Relaxed structures from a DFT study of a Si vacancy near the interface of nitrided SiO2 on Si0.75Ge0.25(110) strained to Si

They can include metastable forms and reference structures, such as a clean host or a free molecule. Learned potentials proposed many of the starting structures, and made any amorphous part.

A periodic cell (Ge24H4N8O68Si130, charge -3, net moment 1 μB), relaxed in r2SCAN:
234
Lattice="10.8886 0 0 0 11.5491 0 -0.7137 -0.4219 31.6983" pbc="T T T"
Si 1.337 7.771 0.548
Si 2.522 5.643 0.7
Si 7.754 1.775 0.884
Si 7.965 5.509 0.949
Si 6.695 7.491 0.927
Si 2.81 9.537 0.904
Si 6.54 11.34 0.949
Si 7.964 9.458 1.044
Si 1.243 11.351 1.016
Si 2.349 1.886 1.108
Si 1.069 3.853 1.12
Si 6.503 3.703 1.161
Ge 10.79 7.605 2.647
Si 9.311 1.781 2.743
Si 3.768 5.725 2.758
Si 9.31 5.692 2.854
Ge 5.309 7.529 2.887
Si 3.956 9.494 2.914
Si 9.339 9.513 2.923
Si 5.221 11.43 2.897
Si 10.716 11.415 2.913
Si 3.781 1.747 2.967
Ge 5.099 3.747 3.021
Si 10.597 3.756 2.972
Si 7.948 1.813 4.714
Si 1.141 3.764 4.834
Si 2.51 5.671 4.754
Si 7.981 5.68 4.818
Si 1.134 7.559 4.759
Ge 2.518 9.49 4.831
Si 6.583 11.463 4.816
Ge 2.464 1.786 4.926
Si 6.613 3.754 4.873
Si 6.595 7.551 4.892
Ge 7.961 9.503 4.876
Si 1.09 11.404 4.885
Ge 9.294 1.803 6.724
Si 3.828 5.652 6.736
Si 10.685 7.594 6.734
Si 5.278 3.787 6.806
Ge 10.733 3.775 6.829
Si 9.32 5.692 6.752
Si 5.215 7.55 6.789
Si 3.9 9.496 6.802
Si 9.301 9.478 6.848
Si 5.27 11.41 6.79
Si 10.646 11.389 6.799
Ge 3.913 1.827 6.875
Ge 1.169 -0.1 8.732
Si 7.92 1.816 8.703
Ge 7.919 5.648 8.694
Si 1.192 7.537 8.653
Si 2.514 9.475 8.713
Si 6.615 11.411 8.731
Si 2.523 1.863 8.819
Si 6.534 3.706 8.785
Si 1.262 3.832 8.764
Si 6.477 7.553 8.792
Si 7.911 9.453 8.763
Ge 2.786 5.727 8.931
Si 9.325 1.821 10.615
Si -0.143 3.709 10.644
Ge 5.022 4.033 10.65
Si -0.146 7.629 10.618
Si -0.234 -0.117 10.674
Si 3.915 1.882 10.708
Ge 9.374 5.67 10.657
Si 5.001 7.348 10.666
Si 3.858 9.4 10.652
Si 9.324 9.495 10.658
Ge 5.186 11.401 10.678
Ge 2.775 5.759 12.19
Si 7.934 1.813 12.524
Si 6.543 3.679 12.495
Si 1.26 3.824 12.531
Si 6.478 7.56 12.521
Si 1.19 -0.1 12.563
Si 6.593 -0.1 12.634
Si 2.529 1.829 12.616
Ge 7.905 5.643 12.618
Si 1.18 7.569 12.573
Si 2.505 9.511 12.577
Ge 7.928 9.47 12.619
Si 5.241 3.694 14.444
Si -0.187 3.774 14.396
Ge 3.89 5.661 14.407
Ge -0.177 -0.149 14.523
Ge 9.316 1.83 14.466
Si 9.345 5.674 14.531
Si -0.209 7.599 14.487
Si 5.255 7.622 14.516
Si 3.906 9.55 14.496
Si 5.285 -0.111 14.618
Si 3.874 1.786 14.583
Si 9.314 9.485 14.594
Si 1.112 3.741 16.32
Si 2.516 5.602 16.334
Si 6.535 3.7 16.369
Ge 1.274 7.618 16.375
Si 6.668 7.673 16.399
Si 2.589 9.594 16.437
Si 1.114 -0.13 16.537
Si 2.428 1.824 16.481
Ge 7.949 1.805 16.497
Ge 7.917 5.649 16.474
Si 6.596 -0.181 16.644
Si 8.078 9.526 16.611
Si 3.915 5.656 18.154
Si 5.225 7.573 18.192
Si 5.213 3.734 18.272
Si -0.149 3.787 18.263
Si 9.434 5.71 18.292
Si -0.009 7.517 18.34
Si 3.747 1.795 18.417
Si 9.354 1.882 18.419
Si 3.808 9.395 18.435
Si -0.237 -0.063 18.509
Si 5.089 -0.092 18.528
Si 9.481 9.396 18.572
O 0.964 3.989 19.501
O 6.325 4.014 19.514
O 3.206 5.863 19.645
H 8.516 1.944 19.653
O 5.952 7.465 19.679
O 2.763 8.928 19.662
O 0.721 0.222 19.834
O 9.061 5.94 19.925
N 0.655 7.107 19.972
O 8.63 9.054 19.971
O 5.635 0.416 20.076
N 3.16 1.434 20.106
Si 1.858 8.084 20.726
Si 1.664 1.057 20.83
Si 10.291 6.352 20.933
Si 4.618 1.3 21.025
Si 1.057 3.922 21.115
Si 5.996 4.05 21.099
Si 3.448 5.696 21.23
Si 5.92 7.145 21.249
O 4.968 2.848 21.356
O 0.897 2.352 21.486
N 5.192 5.558 21.541
Si 8.551 8.466 21.477
O 1.112 9.246 21.601
O 2.516 4.434 21.658
O 7.425 7.334 21.741
N -0.213 4.893 21.802
O 7.339 3.589 21.914
N 2.822 7.175 21.905
O 9.839 7.575 21.918
O 2.002 0.135 22.112
O 5.151 8.305 22.1
O 8.308 9.762 22.401
O 4.669 0.656 22.512
O 8.242 0.918 22.527
Si 1.719 10.234 22.713
Si 7.807 2.441 22.982
Si 3.806 8.136 22.979
O 3.089 9.559 23.261
Si 8.049 11.037 23.328
Si 10.015 4.513 23.352
O 9.182 3.107 23.563
O 8.985 5.662 23.849
Si 5.513 0.765 23.883
O 6.484 2.113 23.934
O 0.678 10.418 23.91
O 6.542 11.054 23.94
O 0.47 4.48 24.278
O 4.224 7.58 24.456
O 9.063 10.89 24.574
O 6.744 6.848 24.721
O 4.424 0.677 25.095
Si 8.158 6.167 25.147
Si -0.333 10.632 25.116
Si 5.326 6.99 25.488
Si 0.916 5.195 25.647
O 0.783 6.831 25.614
O 4.817 5.531 25.914
O 9.039 7.312 25.871
O 0.061 0.411 25.961
O 2.388 4.652 26.054
H 7.879 5.045 26.052
O -0.219 9.317 26.064
Si -0.378 7.733 26.365
Si 4.145 -0.068 26.508
O 4.984 10.122 26.51
O -0.244 4.765 26.697
Si 3.825 4.694 26.843
O 5.555 7.745 26.919
O 2.619 11.057 26.912
O 4.635 3.299 27.052
Si -0.428 0.801 27.454
O 8.977 0.153 27.597
Si 5.629 9.185 27.649
O 4.724 0.825 27.711
O -0.445 2.383 27.693
O 7.156 9.675 27.864
O -0.291 7.467 27.956
Si -0.181 3.93 28.066
Si 4.839 2.303 28.324
O 3.579 5.332 28.313
Si 1.907 10.73 28.354
O 0.629 0.151 28.503
O 1.487 9.188 28.593
Si 8.211 10.666 28.58
O 1.286 4.151 28.678
O 9.627 4.535 29.097
O 4.81 9.222 29.072
O 6.199 2.292 29.191
Si 0.685 7.884 29.179
O 9.357 9.745 29.24
O 3.627 2.699 29.294
Si 2.319 5.213 29.346
O 1.75 6.709 29.426
O 2.975 11.048 29.539
O 7.431 0.003 29.675
O 8.597 2.39 29.973
Si 7.252 1.532 30.21
Si 4.003 10.006 30.274
Si 9.145 3.825 30.475
H 2.698 0.977 30.748
N -0.102 8.035 30.707
Si 9.683 9.357 30.779
Si 3.425 3.101 30.856
N 2.64 4.648 30.921
O 8.096 4.791 31.227
O 3.111 9.063 31.246
O 4.984 10.884 31.197
N 2.61 1.737 31.414
O -0.488 3.47 31.396
H 5.1 7.113 31.42
O 8.282 8.961 31.449
O 4.88 3.347 31.489
O -0.549 10.675 31.462

A periodic cell (Ge24H4N8O68Si130, charge -2), relaxed in r2SCAN:
234
Lattice="10.8886 0 0 0 11.5491 0 -0.7137 -0.4219 31.6983" pbc="T T T"
Si 1.345 7.776 0.541
Si 2.524 5.645 0.696
Si 7.758 1.776 0.884
Si 7.964 5.51 0.946
Si 6.695 7.493 0.921
Si 2.817 9.543 0.901
Si 6.543 11.344 0.947
Si 7.964 9.458 1.04
Si 1.246 11.354 1.012
Si 2.349 1.888 1.104
Si 1.071 3.856 1.119
Si 6.506 3.701 1.162
Ge 10.792 7.609 2.635
Si 9.314 1.783 2.741
Si 3.777 5.725 2.753
Si 9.314 5.695 2.848
Ge 5.314 7.534 2.883
Si 3.963 9.501 2.914
Si 9.344 9.517 2.917
Si 5.23 11.436 2.902
Si 10.719 11.418 2.91
Si 3.777 1.743 2.969
Ge 5.098 3.742 3.022
Si 10.596 3.757 2.97
Si 7.968 1.825 4.723
Si 2.497 5.67 4.734
Si 1.13 7.565 4.747
Si 1.141 3.76 4.83
Si 7.988 5.679 4.811
Ge 2.52 9.492 4.825
Si 6.596 11.472 4.821
Ge 2.456 1.777 4.927
Si 6.618 3.756 4.866
Si 6.611 7.558 4.878
Ge 7.969 9.509 4.869
Si 1.077 11.393 4.89
Ge 9.324 1.816 6.735
Si 3.865 5.662 6.676
Si 10.668 7.597 6.713
Ge -0.117 3.804 6.847
Si 5.288 3.775 6.8
Si 9.318 5.691 6.751
Si 5.229 7.561 6.766
Si 3.898 9.5 6.795
Si 5.276 11.407 6.788
Si 10.627 11.374 6.805
Ge 3.915 1.822 6.865
Si 9.263 9.462 6.868
Si 1.157 7.611 8.637
Ge 1.152 -0.07 8.73
Si 7.941 1.781 8.703
Ge 7.912 5.636 8.689
Si 2.505 9.521 8.704
Si 6.615 11.381 8.732
Si 2.54 1.875 8.818
Si 6.566 3.67 8.765
Si 1.323 3.873 8.802
Ge 2.796 5.86 8.828
Si 6.368 7.461 8.831
Si 7.843 9.384 8.789
Si 9.344 1.825 10.614
Si -0.128 3.733 10.643
Ge 5.105 3.959 10.649
Si 4.665 7.051 10.636
Si -0.164 7.636 10.615
Si 3.819 9.315 10.645
Si 10.641 -0.127 10.672
Si 3.923 1.839 10.707
Ge 9.361 5.673 10.657
Si 9.288 9.485 10.656
Ge 5.183 11.332 10.675
Ge 2.771 5.881 12.343
Si 7.951 1.775 12.521
Si 6.572 3.642 12.513
Si 1.312 3.854 12.5
Si 6.348 7.456 12.465
Si 1.173 -0.076 12.561
Si 6.589 -0.131 12.628
Si 2.544 1.837 12.615
Ge 7.892 5.631 12.619
Si 1.141 7.644 12.585
Ge 7.848 9.392 12.585
Si 2.502 9.552 12.578
Si 5.248 3.677 14.449
Si -0.159 3.797 14.382
Ge -0.2 -0.169 14.513
Ge 9.34 1.836 14.453
Ge 3.925 5.662 14.486
Si 9.338 5.672 14.529
Si -0.228 7.599 14.508
Si 5.265 7.63 14.531
Si 3.903 9.551 14.499
Si 5.289 -0.116 14.617
Si 3.873 1.777 14.591
Si 9.269 9.466 14.569
Si 1.106 3.731 16.325
Si 6.54 3.698 16.374
Si 2.496 5.596 16.362
Ge 1.27 7.62 16.382
Si 6.678 7.674 16.409
Si 2.588 9.593 16.44
Si 1.097 -0.145 16.529
Si 2.418 1.81 16.48
Ge 7.965 1.814 16.486
Ge 7.92 5.646 16.479
Si 6.605 -0.176 16.637
Si 8.08 9.527 16.612
Si 3.919 5.653 18.165
Si 5.228 7.571 18.197
Si 5.213 3.728 18.275
Si -0.154 3.783 18.272
Si 9.437 5.709 18.298
Si -0.008 7.517 18.35
Si 3.742 1.789 18.418
Si 9.352 1.879 18.421
Si 3.811 9.393 18.438
Si -0.24 -0.066 18.512
Si 5.094 -0.089 18.527
Si 9.481 9.394 18.579
O 0.965 3.989 19.498
O 6.324 4.011 19.51
H 8.493 1.939 19.64
O 3.208 5.86 19.648
O 5.956 7.461 19.679
O 2.765 8.925 19.658
O 0.728 0.222 19.823
O 9.063 5.941 19.924
N 0.658 7.106 19.972
O 8.626 9.051 19.968
O 5.638 0.42 20.069
N 3.163 1.43 20.101
Si 1.861 8.084 20.73
Si 1.666 1.055 20.829
Si 10.292 6.352 20.938
Si 4.621 1.298 21.026
Si 1.058 3.921 21.117
Si 5.999 4.048 21.1
Si 3.45 5.694 21.237
O 4.965 2.848 21.346
Si 5.922 7.144 21.252
O 0.896 2.349 21.478
N 5.195 5.556 21.539
Si 8.551 8.468 21.481
O 1.115 9.248 21.599
O 2.517 4.431 21.656
O 7.428 7.333 21.74
N -0.212 4.892 21.802
O 7.342 3.584 21.908
N 2.825 7.175 21.906
O 9.842 7.579 21.916
O 2.007 0.132 22.105
O 5.151 8.307 22.094
O 8.309 9.767 22.397
O 4.674 0.655 22.509
O 8.247 0.918 22.529
Si 1.72 10.234 22.716
Si 7.81 2.441 22.984
Si 3.81 8.138 22.982
O 3.091 9.559 23.26
Si 8.052 11.038 23.331
Si 10.018 4.514 23.357
O 9.184 3.11 23.563
O 8.991 5.666 23.849
Si 5.516 0.766 23.885
O 6.484 2.115 23.93
O 0.68 10.426 23.908
O 6.544 11.055 23.94
O 0.476 4.481 24.276
O 4.232 7.582 24.455
O 9.065 10.886 24.576
O 6.75 6.85 24.724
O 4.425 0.68 25.094
Si -0.33 10.633 25.119
Si 8.164 6.168 25.151
Si 5.332 6.991 25.491
Si 0.922 5.193 25.647
O 0.791 6.83 25.614
O 4.818 5.534 25.914
O 9.047 7.31 25.877
O 0.061 0.411 25.964
O 2.392 4.646 26.058
H 7.885 5.043 26.052
O -0.209 9.316 26.063
Si -0.369 7.732 26.365
Si 4.149 -0.064 26.508
O 4.983 10.123 26.511
O -0.239 4.765 26.696
Si 3.829 4.695 26.844
O 5.557 7.747 26.922
O 2.621 11.066 26.916
O 4.644 3.303 27.057
Si -0.426 0.803 27.456
O 8.978 0.159 27.602
Si 5.63 9.188 27.648
O 4.734 0.827 27.712
O -0.441 2.386 27.699
O 7.157 9.679 27.864
O -0.277 7.466 27.957
Si -0.179 3.933 28.066
Si 4.845 2.305 28.324
O 3.581 5.334 28.315
Si 1.91 10.736 28.356
O 0.628 0.152 28.508
O 1.497 9.193 28.6
Si 8.213 10.668 28.58
O 1.284 4.158 28.688
O 9.625 4.538 29.096
O 4.815 9.228 29.075
O 6.204 2.292 29.199
Si 0.695 7.888 29.179
O 9.358 9.744 29.24
O 3.633 2.7 29.296
Si 2.323 5.218 29.347
O 1.759 6.715 29.444
O 2.977 11.056 29.544
O 7.437 0 29.685
O 8.605 2.388 29.982
Si 7.26 1.531 30.208
Si 4.007 10.013 30.271
Si 9.145 3.829 30.473
N -0.096 8.039 30.709
H 2.704 0.979 30.75
Si 9.685 9.357 30.777
Si 3.43 3.102 30.855
N 2.646 4.649 30.926
O 8.091 4.791 31.227
O 4.985 10.892 31.202
O 3.12 9.07 31.252
N 2.619 1.737 31.419
O -0.491 3.485 31.403
H 5.093 7.113 31.42
O 4.883 3.349 31.494
O 8.287 8.958 31.453
O -0.551 10.676 31.468

A periodic cell (Ge24H4N8O68Si130, charge -2), relaxed in r2SCAN:
234
Lattice="10.8886 0 0 0 11.5491 0 -0.7137 -0.4219 31.6983" pbc="T T T"
Si 1.302 7.734 0.546
Si 2.487 5.604 0.687
Si 7.708 1.718 0.879
Si 2.784 9.491 0.904
Si 7.92 5.457 0.956
Si 6.649 7.437 0.963
Si 1.21 11.301 1.035
Si 6.499 11.287 0.963
Si 2.311 1.841 1.111
Si 1.033 3.811 1.117
Si 7.917 9.403 1.081
Si 6.457 3.646 1.161
Ge 10.743 7.563 2.643
Si 9.265 1.706 2.722
Si 3.738 5.671 2.724
Si 10.528 3.681 2.946
Si 9.275 5.641 2.852
Ge 5.28 7.47 2.942
Si 3.929 9.432 2.92
Si 10.671 11.341 2.934
Si 5.188 11.374 2.923
Si 3.724 1.679 2.987
Ge 5.05 3.679 3.022
Si 9.279 9.447 2.975
Si 2.379 5.58 4.63
Si 7.936 1.751 4.707
Si 1.051 3.678 4.804
Si 6.598 3.693 4.848
Si 7.957 5.624 4.817
Si 1.066 7.514 4.765
Ge 2.501 9.413 4.838
Si 6.568 11.403 4.834
Ge 2.384 1.699 4.944
Si 1.026 11.289 4.922
Si 6.54 7.458 4.98
Ge 7.907 9.418 4.954
Si 3.737 5.542 6.517
Ge 9.343 1.745 6.683
Ge 3.902 1.758 6.844
Si 5.261 3.711 6.765
Ge 10.699 3.78 6.834
Si 9.238 5.671 6.787
Si 10.624 7.566 6.774
Si 3.912 9.408 6.798
Si 5.267 11.341 6.804
Si 5.112 7.371 6.858
Si 10.581 11.274 6.858
Si 9.129 9.373 7.019
Ge 1.178 -0.087 8.735
Si 8.02 1.701 8.652
Si 6.672 3.554 8.662
Ge 7.771 5.653 8.699
Ge 2.737 5.773 8.694
Si 1.189 7.619 8.658
Si 2.566 9.52 8.712
Si 2.532 1.884 8.785
Si 1.264 3.833 8.755
Si 6.608 11.421 8.754
Si 5.348 6.322 9.093
Si 7.709 9.392 9.071
Si 5.865 8.191 10.342
Ge 5.29 4.075 10.531
Si 9.368 1.852 10.595
Si -0.142 3.763 10.629
Ge 9.356 5.719 10.593
Si -0.14 7.671 10.622
Si 3.988 9.617 10.604
Si -0.17 -0.065 10.696
Ge 5.216 0.124 10.693
Si 3.88 2.098 10.694
Si 9.375 9.575 10.726
Ge 2.761 5.725 12.115
Si 1.286 -0.065 12.548
Si 7.986 1.911 12.506
Si 6.633 3.816 12.514
Si 1.232 3.87 12.539
Si 1.257 7.599 12.525
Si 6.669 7.741 12.519
Si 2.616 9.537 12.539
Si 6.64 0.017 12.646
Si 2.552 1.916 12.628
Ge 8 5.763 12.613
Ge 8.066 9.638 12.722
Ge 3.929 5.736 14.317
Si 5.284 3.778 14.429
Si -0.163 3.853 14.419
Si 5.301 7.704 14.437
Ge -0.074 -0.054 14.522
Ge 9.366 1.9 14.454
Si 9.403 5.767 14.544
Si -0.115 7.67 14.473
Si 3.963 9.628 14.482
Si 5.332 -0.027 14.62
Si 3.921 1.868 14.579
Si 9.435 9.586 14.653
Si 1.173 3.82 16.312
Si 2.588 5.676 16.284
Si 6.586 3.768 16.351
Ge 1.338 7.682 16.377
Si 6.702 7.737 16.353
Si 2.643 9.662 16.423
Si 1.184 -0.047 16.542
Si 2.488 1.905 16.484
Ge 7.994 1.866 16.48
Ge 7.957 5.724 16.469
Si 6.644 -0.118 16.642
Si 8.126 9.584 16.617
Si 3.977 5.706 18.126
Si -0.102 3.851 18.248
Si 5.269 7.634 18.169
Si 5.267 3.781 18.264
Si 9.476 5.769 18.282
Si 0.036 7.57 18.334
Si 3.794 1.851 18.423
Si 9.404 1.943 18.398
Si 3.85 9.451 18.427
Si -0.194 -0.007 18.501
Si 5.133 -0.039 18.53
Si 9.523 9.447 18.573
O 0.998 4.041 19.489
O 6.378 4.05 19.501
H 8.56 2.015 19.627
O 3.237 5.906 19.599
O 6.004 7.521 19.648
O 2.787 8.983 19.633
O 0.754 0.271 19.828
O 9.102 5.992 19.908
N 0.689 7.157 19.961
O 8.678 9.099 19.965
O 5.673 0.461 20.075
N 3.196 1.47 20.099
Si 1.891 8.139 20.711
Si 1.698 1.101 20.831
Si 10.327 6.398 20.929
Si 4.652 1.34 21.027
Si 1.089 3.97 21.106
Si 6.03 4.09 21.087
Si 3.48 5.744 21.19
Si 5.959 7.187 21.221
O 4.993 2.893 21.334
O 0.933 2.4 21.473
N 5.223 5.603 21.499
Si 8.583 8.502 21.471
O 2.551 4.487 21.628
O 1.147 9.297 21.588
O 7.465 7.358 21.712
N -0.185 4.933 21.791
O 7.358 3.621 21.914
N 2.862 7.223 21.867
O 9.876 7.62 21.913
O 2.026 0.179 22.114
O 5.192 8.342 22.078
O 8.305 9.793 22.386
O 4.695 0.697 22.511
O 8.246 0.945 22.518
Si 1.754 10.273 22.715
Si 7.818 2.467 22.982
Si 3.844 8.171 22.956
O 3.134 9.596 23.238
Si 10.028 4.537 23.338
Si 8.061 11.064 23.321
O 9.202 3.128 23.546
O 8.992 5.683 23.827
Si 5.527 0.789 23.893
O 6.497 2.141 23.938
O 0.727 10.435 23.924
O 6.559 11.081 23.946
O 0.477 4.493 24.267
O 4.238 7.588 24.426
O 9.093 10.905 24.546
O 6.736 6.827 24.711
O 4.429 0.677 25.095
Si 8.157 6.159 25.133
Si -0.314 10.632 25.112
Si 5.315 6.976 25.474
O 0.775 6.818 25.634
Si 0.903 5.182 25.655
O 4.781 5.526 25.898
O 9.028 7.302 25.87
O 0.06 0.402 25.977
H 7.887 5.021 26.02
O -0.223 9.306 26.047
O 2.368 4.626 26.067
Si -0.391 7.726 26.365
Si 4.135 -0.077 26.505
O 4.968 10.109 26.51
O -0.269 4.739 26.688
Si 3.807 4.685 26.845
O 5.535 7.727 26.906
O 2.608 11.047 26.916
O 4.629 3.298 27.064
Si -0.444 0.778 27.466
O 8.967 0.115 27.606
Si 5.606 9.162 27.643
O 4.715 0.815 27.709
O -0.48 2.36 27.707
O 7.135 9.645 27.861
O -0.317 7.464 27.96
Si -0.216 3.909 28.062
Si 4.817 2.29 28.326
O 3.553 5.317 28.318
Si 1.893 10.713 28.355
O 0.614 0.132 28.516
O 1.468 9.172 28.603
Si 8.183 10.637 28.583
O 1.248 4.136 28.679
O 9.584 4.508 29.094
O 4.787 9.189 29.069
O 6.169 2.28 29.209
Si 0.66 7.869 29.184
O 3.591 2.666 29.291
Si 2.287 5.193 29.341
O 9.309 9.713 29.272
O 1.718 6.688 29.439
O 2.962 11.024 29.544
O 7.388 -0.024 29.666
O 8.571 2.351 29.993
Si 7.22 1.5 30.209
Si 3.975 9.964 30.271
Si 9.112 3.795 30.474
N -0.133 8.006 30.715
H 2.676 0.932 30.759
Si 9.643 9.319 30.804
Si 3.385 3.063 30.851
N 2.602 4.611 30.916
O 8.058 4.748 31.239
O 3.073 9.023 31.242
O 4.951 10.827 31.214
N 2.578 1.695 31.421
O -0.512 3.453 31.39
O 4.838 3.31 31.491
H 5.021 7.064 31.481
O 8.261 8.912 31.509
O -0.586 10.638 31.488

A periodic cell (Ge24H4N8O68Si130, charge -2), relaxed in r2SCAN:
234
Lattice="10.8886 0 0 0 11.5491 0 -0.7137 -0.4219 31.6983" pbc="T T T"
Si 1.338 7.775 0.54
Si 2.519 5.645 0.691
Si 7.751 1.776 0.881
Si 7.963 5.512 0.948
Si 6.69 7.494 0.927
Si 2.809 9.541 0.9
Si 6.537 11.343 0.946
Si 7.96 9.46 1.041
Si 1.242 11.354 1.012
Si 2.35 1.888 1.107
Si 1.069 3.854 1.118
Si 6.504 3.704 1.159
Ge 10.787 7.61 2.639
Si 9.309 1.784 2.737
Si 3.77 5.727 2.746
Si 9.309 5.697 2.853
Ge 5.304 7.537 2.888
Si 3.949 9.501 2.916
Si 9.339 9.517 2.917
Si 5.225 11.43 2.902
Si 10.713 11.421 2.907
Si 3.782 1.747 2.969
Ge 5.098 3.749 3.019
Si 10.592 3.758 2.968
Si 7.951 1.817 4.711
Si 2.493 5.677 4.726
Si 1.131 3.767 4.831
Si 7.984 5.683 4.818
Si 1.125 7.566 4.752
Ge 2.504 9.502 4.83
Si 6.594 11.46 4.819
Ge 2.456 1.79 4.921
Si 6.618 3.755 4.864
Si 6.599 7.556 4.887
Ge 7.976 9.496 4.877
Si 1.07 11.417 4.887
Ge 9.267 1.831 6.742
Si 3.843 5.661 6.675
Si 10.708 7.578 6.749
Si 5.268 3.787 6.781
Ge 10.731 3.788 6.832
Si 9.307 5.698 6.765
Si 5.216 7.566 6.779
Si 3.894 9.507 6.792
Si 5.274 11.413 6.785
Si 10.614 11.4 6.8
Ge 3.908 1.823 6.866
Si 9.31 9.467 6.858
Ge 1.136 -0.11 8.72
Si 7.886 1.852 8.726
Ge 7.893 5.676 8.71
Si 1.236 7.528 8.672
Si 2.517 9.491 8.707
Si 6.624 11.423 8.723
Si 2.504 1.833 8.8
Si 1.272 3.819 8.764
Si 6.468 3.759 8.791
Si 6.441 7.578 8.805
Si 7.912 9.454 8.765
Ge 2.841 5.69 8.866
Si 9.317 1.835 10.616
Si -0.134 3.714 10.644
Si -0.127 7.611 10.613
Si 3.854 9.466 10.647
Si 10.64 -0.117 10.673
Si 3.853 1.799 10.711
Ge 4.9 3.928 10.672
Ge 9.368 5.666 10.657
Si 4.923 7.411 10.659
Si 9.329 9.487 10.659
Ge 5.226 11.405 10.677
Ge 2.878 5.682 12.255
Si 7.904 1.841 12.506
Si 6.492 3.723 12.507
Si 1.279 3.797 12.527
Si 1.251 7.538 12.527
Si 6.442 7.579 12.5
Si 1.159 -0.122 12.572
Si 6.601 -0.092 12.642
Si 2.51 1.784 12.639
Ge 7.885 5.671 12.605
Si 2.516 9.517 12.578
Ge 7.929 9.468 12.615
Si -0.18 3.78 14.392
Ge -0.203 -0.147 14.521
Ge 9.297 1.849 14.451
Si 5.242 3.681 14.482
Ge 3.924 5.66 14.475
Si 9.342 5.675 14.517
Si -0.163 7.569 14.457
Si 5.266 7.634 14.524
Si 3.905 9.553 14.503
Si 5.293 -0.115 14.624
Si 3.872 1.773 14.596
Si 9.333 9.461 14.573
Si 1.109 3.736 16.322
Si 6.554 3.692 16.386
Si 2.505 5.599 16.357
Ge 1.276 7.618 16.377
Si 6.677 7.669 16.405
Si 2.582 9.599 16.437
Si 1.099 -0.126 16.532
Si 2.426 1.819 16.489
Ge 7.961 1.8 16.503
Ge 7.928 5.647 16.472
Si 6.615 -0.193 16.638
Si 8.101 9.508 16.6
Si 3.922 5.65 18.165
Si 5.226 7.572 18.195
Si 5.221 3.73 18.282
Si -0.148 3.784 18.27
Si 9.441 5.709 18.294
Si -0.004 7.515 18.346
Si 3.755 1.79 18.42
Si 9.359 1.878 18.428
Si 3.808 9.394 18.435
Si -0.236 -0.066 18.515
Si 5.1 -0.097 18.528
Si 9.488 9.391 18.577
O 0.969 3.991 19.498
O 6.334 4.015 19.516
H 8.503 1.944 19.648
O 3.209 5.859 19.646
O 5.951 7.467 19.678
O 2.763 8.924 19.655
O 0.735 0.216 19.826
O 9.066 5.939 19.921
N 0.66 7.105 19.971
O 8.629 9.05 19.965
O 5.645 0.414 20.069
N 3.171 1.424 20.101
Si 1.862 8.084 20.73
Si 1.673 1.053 20.829
Si 10.294 6.35 20.935
Si 4.629 1.294 21.026
Si 1.06 3.921 21.116
Si 6.003 4.048 21.104
Si 3.451 5.694 21.235
O 4.971 2.845 21.345
Si 5.923 7.144 21.251
O 0.902 2.348 21.474
N 5.196 5.556 21.539
Si 8.552 8.466 21.477
O 1.118 9.248 21.599
O 2.519 4.431 21.657
O 7.431 7.329 21.733
N -0.211 4.89 21.8
O 7.343 3.585 21.915
N 2.828 7.175 21.904
O 9.843 7.578 21.913
O 2.01 0.133 22.11
O 5.155 8.305 22.099
O 8.304 9.765 22.392
O 4.68 0.651 22.509
O 8.246 0.917 22.529
Si 1.724 10.234 22.717
Si 7.811 2.439 22.988
Si 3.812 8.136 22.982
O 3.096 9.559 23.258
Si 8.052 11.035 23.329
Si 10.017 4.513 23.356
O 9.187 3.107 23.565
O 8.986 5.664 23.846
Si 5.517 0.763 23.887
O 6.486 2.113 23.935
O 0.686 10.42 23.912
O 6.546 11.052 23.943
O 0.474 4.484 24.276
O 4.228 7.578 24.456
O 9.068 10.88 24.57
O 6.747 6.851 24.721
O 4.423 0.676 25.093
Si 8.162 6.17 25.147
Si -0.328 10.632 25.118
Si 5.33 6.989 25.491
Si 0.92 5.197 25.648
O 0.788 6.833 25.615
O 4.821 5.53 25.914
O 9.045 7.316 25.867
O 0.058 0.414 25.96
O 2.391 4.652 26.055
H 7.885 5.048 26.052
O -0.21 9.319 26.068
Si -0.374 7.735 26.364
Si 4.144 -0.068 26.507
O 4.984 10.122 26.511
O -0.242 4.766 26.696
Si 3.827 4.696 26.842
O 5.555 7.745 26.921
O 2.618 11.057 26.913
O 4.636 3.3 27.055
Si -0.43 0.803 27.453
O 8.975 0.155 27.598
Si 5.628 9.185 27.649
O 4.722 0.825 27.712
O -0.449 2.385 27.698
O 7.154 9.676 27.867
O -0.29 7.467 27.957
Si -0.181 3.931 28.064
Si 4.837 2.303 28.323
O 3.579 5.335 28.313
Si 1.904 10.732 28.354
O 0.625 0.152 28.503
O 1.489 9.19 28.6
Si 8.21 10.667 28.579
O 1.286 4.15 28.681
O 9.63 4.54 29.1
O 4.809 9.226 29.074
O 6.195 2.289 29.197
Si 0.686 7.885 29.177
O 9.355 9.745 29.241
O 3.627 2.7 29.296
Si 2.318 5.215 29.343
O 1.747 6.709 29.437
O 2.97 11.052 29.543
O 7.434 0.001 29.682
O 8.594 2.395 29.978
Si 7.253 1.532 30.205
Si 4.002 10.01 30.271
Si 9.144 3.83 30.474
H 2.698 0.98 30.748
N -0.103 8.038 30.709
Si 9.681 9.358 30.778
Si 3.425 3.103 30.854
N 2.639 4.649 30.922
O 8.098 4.797 31.233
O 4.979 10.889 31.201
O 3.114 9.067 31.252
N 2.616 1.736 31.419
O -0.494 3.469 31.403
H 5.088 7.114 31.426
O 4.877 3.354 31.493
O 8.283 8.959 31.455
O -0.555 10.677 31.467
